Calculated properties

Calculations on SiH$_3$CH$_3$/Si-terminated NiSi$_2$(111) with an Ni precoverage of 15.6 nm⁻² (periodic surface cell of 1.15 square nanometres) with rev-vdW-DF2 yield a d$_{min}$(Si–Ni), adsorbate Si to surface Ni of 2.41 Å, a shortest adsorbate-surface Si-Si bond length of 2.74 Å, a d$_{min}$(H–Ni), adsorbate H to surface Ni of 1.54 Å, a C–H bond distance in the adsorbate of 1.10 Å, a C–Si bond distance in the adsorbate of 1.90 Å and a longest Si–H bond in the adsorbed species of 1.74 Å.